DFT results

Formula; Symmetry; Theory; Mass per unit volume [g cm⁻³]; Energy relative to competing phases [meV per atom]
LiCoF4; I41md; r2SCAN+U; 3.74; 22